DFT results

Compound, Space group, System, Theory, Remark, Result
wurtzite GaN, P63mc, "Cr on Ga's site, charge -1, spin 2, about C3v symmetry", r²SCAN on HSE06 geometries, -, total spin population on the Cr atoms 3.54 electrons; total spin population on the Ga atoms 0.19 electrons; total spin population on the N atoms 0.27 electrons
Ge (germanium), -, "substitutional chromium (CrGe), experimental lattice constant, charge state 0, spin S = 1, near-Td point symmetry", r²SCAN on HSE06 geometries, may be spin-contaminated, total spin population on the Cr atoms 3.27 electrons; total spin population on the Ge atoms -1.27 electrons